Simulation summary

Hf on Si's site next to Mg on Si's site in beta-Si3N4 in P63/m (charge -2, atom: N with 1 Si at 1.62 Å, 1 Hf at 1.89 Å and 1 Mg at 1.93 Å, 1.9 Å from the defect) was studied in HSE06 ΔSCF on r2SCAN geometries (remark: such values missed their lab check), where its N 1s binding energy shift with respect to the corresponding site in the pristine bulk equals -3.29 eV and its ΔE<sub>B</sub>(N 1s) relative to the perfect-crystal N site average equals -3.59 eV. Within PBEsol ΔSCF on r2SCAN geometries, Be on Si's site next to Cl on C's site in 4H-SiC in P63mc (4H polytype, charge -1, on the Si site with 4 C at 1.88 to 1.89 Å and the C site with 4 Si at 1.88 to 1.90 Å, atom: Be with 3 C at 1.81 Å and 1 Cl at 2.22 Å, part of the defect) (remark: such values missed their lab check, which had only other elements) is found to have a ΔE<sub>B</sub>(Be 1s) relative to Be_Si (q = -2) of 1.09 eV. Within harmonic transition-state theory on RPBE//rev-vdW-DF2, the reaction Rh(EtCp)(chd)* → Rh(cyclo[C(CHCH3)CHCHCHCH])(chd)* + H* on Rh(111) precovered with 7.6 O per nm² (1.57 nm² cell, chd: 1,3-cyclohexadiene) (remark: the layer rearranges into a lower form than its reference; includes a transfer of charge that depends on the cell, and is probably overstated; the layer has a lower arrangement that the search missed; the barrier may be too high, as the path starts above the reactants' lowest state; counts from the reactant's rearranged layer; the top may be too high, as its layer is in a higher form than the reactant's; the search may have missed a lower arrangement of the layer; may be too fast, as any rise to the separated fragments isn't counted) is found to have a log10(k<sub>f</sub>/s⁻¹) at 200 °C of -8.5, a log10(k<sub>f</sub>/s⁻¹) at 300 °C of -4.9 and a log10(k<sub>f</sub>/s⁻¹) at 400 °C of -2.4. gaseous AsFBr (name: bromofluoroarsenic) was studied in binary-encounter-Bethe (BEB) theory on G0W0 levels//ωB97X-D3(BJ) (remark: not checked against measurements), where its electron-impact ionisation rate coefficient for Maxwellian electrons at kT = 2 eV equals 2.9e-16 m³/s, its electron-impact ionisation rate coefficient for Maxwellian electrons at kT = 3 eV equals 2.2e-15 m³/s, its electron-impact ionisation rate coefficient for Maxwellian electrons at kT = 5 eV equals 1.4e-14 m³/s and its electron-impact ionisation rate coefficient for Maxwellian electrons at kT = 10 eV equals 6.6e-14 m³/s. Within HSE06//r2SCAN+rVV10, the reaction H(surface) + HCl(g) → Cl(surface) + H2(g) on Ge(100) 2×1 with both atoms of every dimer bearing one H, and Cl in place of 1.6 H per nm² (in-plane supercell area: 1.28 nm2) (remark: r2SCAN+rVV10 missed its lab check on metals) is found to have a mean ΔE<sub>rxn</sub> from zero up to this coverage of -0.52 eV and an avg. reaction energy, initial coverage 0.8 nm⁻², final coverage as stated of -0.53 eV. the initially bare Cu<sub>2</sub>O(111) surface at HCl coverage of 9.7 nm⁻² (in-plane supercell area: 1.24 nm2) was studied in HSE06//r2SCAN+rVV10 (remark: a rebuilt layer, which a real surface needn't reach), where its modification-induced vacuum level shift, measured against the potential deep inside the slab equals 0.71 eV. Within r2SCAN+rVV10, B1-phase GaN with Mg occupying 37.5% and W occupying 12.5% of cation sites (σ = 0, single SQS configuration, Ga<sub>24</sub>Mg<sub>18</sub>W<sub>6</sub>N<sub>48</sub>) (remark: not checked against measurements) is found to have a cell parameter a of 4.292 Å. a 4-layer stack of GaSe in AbbA BccB CbbC BccB stacking (sites lettered from the bottom, anions in capitals) was studied in optB86b-vdW (remark: not checked against measurements), where its in-plane lattice constant held at the single-layer value equals 3.773 Å, its ΔV (top vacuum − bottom vacuum) equals -23.9 mV and its out-of-plane 2D polarization (positive upward) equals -0.212 pC/m. Within binary-encounter-Bethe (BEB) theory on G0W0 levels//ωB97X-D3(BJ), gaseous TiCp(OH) (name: (cyclopentadienyl)(hydroxo)titanium) (remark: not checked against measurements) is found to have an electron-impact ionisation rate coefficient for Maxwellian electrons at kT = 2 eV of 1.2e-15 m³/s, an electron-impact ionisation rate coefficient for Maxwellian electrons at kT = 3 eV of 6.6e-15 m³/s, an electron-impact ionisation rate coefficient for Maxwellian electrons at kT = 5 eV of 3.3e-14 m³/s and an electron-impact ionisation rate coefficient for Maxwellian electrons at kT = 10 eV of 1.4e-13 m³/s. Within DD-RSH-CAM, an Ir dopant on a Sn site in inverse spinel zinc orthostannate in #91 is found to have a shortest Ir–O bond length, q = +2 of 1.84 Å, an Ir displacement from the ideal lattice site, charge state +2 of 0.01 Å, a shortest Ir–O bond length, q = +1 of 1.86 Å, an Ir displacement from the ideal lattice site, charge state +1 of 0.03 Å, a shortest Ir–O bond length, q = 0 of 1.97 Å and an Ir displacement from the ideal lattice site, charge state 0 of 0.05 Å. A Ga atom (bonded to 4 O; 3.70 Å from the defect) at interstitial H (charge -1; as a hydroxyl; nearest metals Ga at 2.4 Å, In at 2.5 Å, In at 2.6 Å, Ga at 3.1 Å and In at 3.2 Å) in amorphous InGaO_x (In/Ga = 1/1) was studied in r2SCAN (remark: such values missed their lab check; a learned potential made the glass; metals trap two of the electrons, and in HSE06 such forms are almost never as stable as charge +1; includes a lasting rearrangement of the glass), where its ⁷¹Ga QCC (C_Q) equals 16.4 MHz and its quadrupole asymmetry parameter η equals 0.83. the neutral complex [WO(C<sub>7</sub>H<sub>4</sub>O<sub>3</sub>)(OH)<sub>2</sub>(H<sub>2</sub>O)] in water (distorted octahedral, singlet, ligand bound by 1 carboxyl O and 1 phenolic O; ligand, in any protonation state: salicylate) was studied in B3LYP-D4/C-PCM with no outer waters, where its O–H bond length of the H with the most positive partial charge equals 0.972 Å, its zero-point energy equals 399.5 kJ mol⁻¹ and its coordination number of the W center equals 6.